First-principles data

According to r2SCAN+U+rVV10, CoWCl5 in #12 has an enthalpy of formation of -1.05 eV atom⁻¹.